Simulation summary

[PBEsol] trigonal In3Al3N2P4 (P3m1): formation energy = -0.3 eV/atom